At the DFT-r2SCAN level, the Y2MgSi2 (100) surface (P4/mbm) (terminated by half a plane of Mg over Si) shows a change in distance of the outermost Mg atoms from the slab midplane on relaxation of -0.09 angstrom.
According to r2SCAN with HSE06 band edges, Sr on Cs's site in CsBF4 (Pnma) (remark: further charges may be stable) has a ZPL energy for hole capture by the 0 charge state of 8.56 eV, a Franck–Condon shift for hole capture at charge 0 of 1.43 eV, an avg. phonon energy (h⁺ capture at q = 0) of 45 meV, a classical barrier for nonradiative hole capture in charge state 0 of 8.89 eV, a PL band maximum ħω_max for radiative capture of a VBM hole in charge state 0 of 7.13 eV and a photoluminescence linewidth at 300 K for recombination of a valence-band hole with the defect in charge state 0 of 0.71 eV.